Calculated properties

Ta substituting for Al at the Σ3 (112)[1-10] symmetric tilt grain boundary in CsCl-type RhAl, one solute atom per 0.87 nm²
functional: PBEsol
remark: not checked against measurements
segregation energy at the most stable site, relative to a substitutional site in bulk RhAl (negative = favorable segregation): -0.67 eV